DFT results

Crystal; Symmetry; Case; Functional; DOS within ~0.4 eV of E_F [states/eV per atom]
InSnSb; R3m; Pt substituting for In (site 1 of 2), 1 in 8; DFT-r2SCAN; 0.375